Simulation summary

cubic ScNbF6 in Fm-3m was studied in HSE, where its calculated energy gap equals 1.85 eV.
Within HSE, monoclinic Na3BP2 in C2/c is found to have a calculated energy gap of 2.15 eV.
Within r2SCAN+rVV10, cubic Zr3S4 in Pm-3m is found to have a calculated energy gap of 0.00 eV.
NaCaMoN3 in Cc was studied in GGA-PBE, where its calculated energy gap equals 2.00 eV.
triclinic KMnFeO4 in P1 was studied in r2SCAN+U, where its calculated energy gap equals 1.84 eV.
Within HSE, hexagonal KCuSe in P63/mmc is found to have a calculated energy gap of 1.42 eV.
Within HSE, GdCmO3 in P3m1 is found to have a calculated energy gap of 4.76 eV.
Li2SiO3 in C2/c was studied in DD-r2SCANH, where its calculated energy gap equals 9.46 eV.
InN in F-43m was studied in HSE, where its calculated energy gap equals 0.50 eV. In experiments on it, the band gap is 0.61 eV (zincblende, direct).
Within r²SCAN, monoclinic MnVO3 in Cc is found to have a calculated energy gap of 0.30 eV.
Within r²SCAN, rhombohedral Ti3Mo2Os3 in R3m is found to have a calculated energy gap of 0.00 eV.
Within r2SCAN+rVV10, RbMnBi in P4/nmm is found to have a calculated energy gap of 0.81 eV.